Computed values

GGA-PBEsol predicts that ScCoBC [Pm] (Pm order with 100% unlike pairs) has a ΔHf of -0.4 eV atom⁻¹.